At the PBEsol level, Ge on Co's site in CoSi2 (Fm-3m) (remark: not checked against measurements) shows a formation energy relative to that of Ge's most stable site (extreme Co-rich limit, where a native defect costs no energy) of 1.08 eV, a formation energy relative to that of Ge's most stable site (extreme Si-rich limit, where a native defect costs no energy) of 0.00 eV and a formation energy relative to that of Ge's most stable site (chemical potentials midway between their two extremes) of 0.44 eV.

According to r2SCAN+rVV10, an isolated slab with 2 metal-atom layers built from bulk P21/c HfO2 in the (-111) orientation (relaxed in-plane lattice parameters, as-cut surface areas, clean surfaces) (remark: not checked against measurements) has an effective coordination number in cation layer 1 (counted from the surface, mean of both faces) of 6.0.

According to LAK on r2SCAN geometries, an O atom (neighbours Ga at 1.87 Å (which has 4 O), Zn at 2.01 Å (4 O), Ga at 2.26 Å (5 O), In at 2.36 Å (5 O); H at 2.28 Å; 2.28 Å from the defect) at interstitial H (charge 0; as H on metal; nearest metals Zn at 1.7 Å, Zn at 1.8 Å, Ga at 2.9 Å, Ga at 3.0 Å and In at 3.1 Å) in amorphous 1:4:1 indium-gallium-zinc oxide (remark: a learned potential made the glass; the structure isn't a minimum in HSE06; this form is never the stable one in HSE06) has a net s spin on the atom (in its PAW sphere) of 0.006 electrons and a net p spin on the atom (in its PAW sphere) of 0.141 electrons.

According to PW6B95-D3(BJ)//ωB97X-D3(BJ), the product complex of the gas-phase protolysis Ir(EtCp)(cod) + N2H4 → Ir(NH2NH)(cod) + EtCpH (singlet; EtCpH: 1-ethylcyclopentadiene, cod: 1,5-cyclooctadiene) (remark: not checked against measurements) has an enthalpy at 298 K relative to the separated reactants of 77.3 kJ/mol.

According to HSE06 ΔSCF on r2SCAN+rVV10 geometries, a C atom (in C12H15Ru; bonded to 2 H and 2 C; one of 2 alike) of reacted (benzene)(1,3-cyclohexadiene)ruthenium (turned into C12H15Ru (with H from the slab, on Si)) on dimerized (100) surface of Si0.5Ge0.5 with (2×1) periodicity and one hydrogen atom adsorbed on each dimer atom (at a coverage of 0.82/nm²) (remark: not checked against measurements; one random arrangement of the alloy; other products may be lower) has a core-level C 1s binding-energy shift (relative to C bonded to 2 H and 2 C in gaseous Ru(C6H6)(chd)) of 0.00 eV.

According to PBEsol, the 180° ferroelectric domain wall on (100) in tetragonal KNbO3 (-2% in-plane biaxial strain, polar axis out of plane) (remark: not checked against measurements) has a wall energy of 26.1 mJ/m² and a change in polarization across the wall of 107.0 μC/cm².

At the r2SCAN + T-matrix and Boltzmann transport level, O(C) in 4H-CSi (P63mc, no. 186) (4H, hexagonal carbon site, +2 charge state, defect density 1e20 cm⁻³, electron-phonon scattering neglected, relaxation time approximation at 300 K) (remark: this method missed its lab check on dopants that give free carriers; the defect's scattering is probably a little low) shows a phonon frequency (below which 50% of the heat is carried) of 3.3 THz and a phonon mean free path (below which 50% of the heat is carried) of 910 nm.

According to LAK on r2SCAN geometries, an O atom (bonded to 1 In, 1 Ga and 2 Zn; 3.34 Å from the defect) at an O vacancy (charge 0; the missing O was bonded to 1 In, 1 Ga and 2 Zn; nearest metals Ga at 1.7 Å, In at 1.9 Å, Zn at 2.0 Å, Zn at 2.6 Å and Ga at 2.8 Å) in amorphous 2:1:3 indium-gallium-zinc oxide (remark: such values missed their lab check; a learned potential made the glass; it may ionize in a larger cell; the sign means little, as η is near 1) has a quadrupole coupling C_Q of ¹⁷O of -3.29 MHz.